Computed values

Calculations on the neutral point defect N_i in N8 Sc1 Zr6 [Fm-3m] (30-atom cell) with DFT (PBEsol) yield a N(E) within ~0.4 eV of EF of 0.203 states/eV per atom.
Calculations on As1 Cu2 Sb1 Sr2 [Imma] with DFT-LDA yield a N(E) within ~0.4 eV of EF of 0.121 states/eV per atom.